Computed values

HSE06 on r²SCAN geometries predicts that an O atom (bonded to 3 In and 1 Ga; 3.56 Å from the defect) at interstitial H (charge +1; as a hydroxyl; nearest metals In at 2.8 Å, In at 2.8 Å, Ga at 2.8 Å, In at 2.9 Å and Ga at 2.9 Å) in amorphous InGaZnO4 of low density (4.75 g/cm³) (remark: such values missed their lab check; a learned potential made the glass) has a C_Q(¹⁷O) of -0.69 MHz.